First-principles data

| crystal | space group | theory | remark | B/G | longitudinal sound velocity [km s⁻¹] | transverse speed of sound [km s⁻¹] | average elastic wave velocity v_m [km s⁻¹] | T_Debye [K] | κ_L,min [W/(m K)] |
|---|---|---|---|---|---|---|---|---|---|
| Ti3TaCo2 | P4/mmm | r2SCAN meta-GGA | metallic, and in good metals electrons carry most of the heat | 2.17 | 5.56 | 2.97 | 3.32 | 403 | 1.1 |
| CsLiCeS3 | P21/m | r²SCAN+rVV10 | - | 1.74 | 3.72 | 2.12 | 2.36 | 230 | 0.47 |
| Mo2Mn3Co | R-3m | r2SCAN meta-GGA | metallic, and in good metals electrons carry most of the heat | 1.40 | 6.07 | 3.68 | 4.06 | 516 | 1.4 |
| VSbF5 | C2/c | r²SCAN+U | - | 2.75 | 3.72 | 1.84 | 2.07 | 248 | 0.67 |
| Nb2Pt9Ag | P4/mmm | r2SCAN meta-GGA | metallic, and in good metals electrons carry most of the heat | 2.69 | 4.50 | 2.24 | 2.52 | 300 | 0.80 |
| Mo2Ru3Ga | P4/mmm | r2SCAN meta-GGA | metallic, and in good metals electrons carry most of the heat | 2.54 | 6.15 | 3.12 | 3.50 | 430 | 1.2 |
| BaCdBiF | P4/nmm | r²SCAN+rVV10 | - | 2.02 | 3.06 | 1.67 | 1.87 | 187 | 0.40 |
| Ti3PtN | I4/mcm | r2SCAN meta-GGA | metallic, and in good metals electrons carry most of the heat | 2.24 | 6.27 | 3.31 | 3.71 | 462 | 1.3 |
| Mg3NiCu2 | Cmmm | r2SCAN meta-GGA | metallic, and in good metals electrons carry most of the heat | 2.29 | 5.19 | 2.73 | 3.05 | 371 | 0.99 |
| SrAl2(P2O7)2 | P-1 | r2SCAN meta-GGA | - | 1.56 | 7.13 | 4.19 | 4.65 | 615 | 1.7 |
| MnTiGeO6 | P42nm | r²SCAN+U | - | 1.85 | 8.97 | 5.03 | 5.60 | 781 | 2.3 |
| Mn2CrS6 | C2/m | r²SCAN+rVV10 | metallic, and in good metals electrons carry most of the heat | 2.36 | 4.31 | 2.24 | 2.51 | 284 | 0.71 |